## AlGa3N3As (Cm, #8), with the lattice vectors of AlGa3N3P
HSE results
density of states within about 0.2 eV of the Fermi level: 0.028 states/eV per atom

## Zr2S3Te (P3m1), +1% biaxial strain in the (0001) plane
rVV10 results
density of states within about 0.2 eV of the Fermi level: 0.262 states/eV per atom
energy relative to the unstrained cell: 1.637 meV/atom
mean in-plane stress, positive in tension: 1.125 GPa